Calculated properties

hexagonal Y₃IrNi₂Al₃(101̄0) slab (P6̄2m), 18.1-Å-thick slab by r²SCAN -> specific surface energy 1.6 J/m²
triclinic Ni₂SeTe₂(001) slab (P1̄), 9.9-Å-thick slab by LDA (remark: doubtful: it includes the strain energy of another functional's geometry) -> specific surface energy 0.2 J/m²